Simulation summary

a-InGaZnO (In:Ga:Zn = 2:1:1), In atom (bonded to 6 O; 3.85 Å from the defect) at interstitial H (charge -1; as H on metal; nearest metals In at 1.8 Å, Zn at 2.0 Å, In at 2.8 Å, In at 2.9 Å and Ga at 2.9 Å); HSE06 on r2SCAN geometries (remark: such values missed their lab check, which had only other elements; a learned potential made the glass; usually not the lowest form at this charge); indium-115 quadrupolar coupling C_Q 215 MHz
amorphous SiO₂ surface bearing 4.1 OH groups per nm², reaction O-H* + SiMe3(NEt2) → O-SiMe3* + HNEt2 (SiMe3(NEt2) = (diethylamino)trimethylsilane), 1.45 nm² cell, gas at 10 Pa; transition-state theory on ωB97M-V//r2SCAN+rVV10 (remark: not checked against measurements; one patch of a glass that a learned potential made; the reference surface relaxed to a lower form; the slab has a lower form); −kB d ln k_des/d(1/T) of the gaseous product at 250 °C 0.50 eV; log10[k_des(product) (s⁻¹)] at 250 °C 11.8
gas-phase dissociative electron attachment e⁻ + BBr3(OMe2) → BBr3⁻ + Me2O; B2GP-PLYP-D3(BJ)//ωB97X-D3(BJ) (remark: not checked against measurements); thermodynamic threshold energy at 0 K -0.28 eV
unimolecular gas-phase decomposition of B(SH) to B + SH; CCSD(T)//ωB97X-D3(BJ) (remark: not checked against measurements); bond dissociation energy (BDE) at 0 K 4.07 eV
cubic GaAs, point defect P_Ga, charge +2, atom: Ga with 4 As at 2.43 to 2.53 Å, 4.0 Å from the defect; r2SCAN; ground-state q_Bader(Ga) 0.66 e; Ga Bader charge variation ΔQ with respect to the perfect lattice -0.01 e
bare α-Al₂O₃ (0001) substrate, C atom (bonded to H, 2 C and Ru; one of 8 alike) of intact adsorbed Ru(EtCp)2, coverage 0.73 per nm²; r2SCAN ΔSCF on r2SCAN+rVV10 geometries (remark: its lab check passed, but had no case like this); C 1s core ionization energy (relative to the vacuum level of the surface with no adsorbate, calibrated using one experimental peak) 290.15 eV
gas-phase reaction Mo(thd)3 + H2 → MoH(thd)2 + Hthd, thd: 2,2,6,6-tetramethyl-3,5-heptanedionato; PBE0-D3(BJ); imaginary frequency of the transition state (absolute value) 791 cm^-1; rTS(H-H, breaking) 0.960 Å; transition-state Mo-O bond length (bond being broken) 3.376 Å; RTS(O-H) for bond formation 1.274 Å; RTS(Mo-H) for bond formation 1.837 Å
orthorhombic Li₄Ba₃Bi₄ (Immm, #71), r2SCAN structure, axes a < b < c; r2SCAN + SOC (remark: without dispersion, so weakly bound layers or chains may lie too far apart); ⟨vF⟩ 4.46 ×10⁵ m/s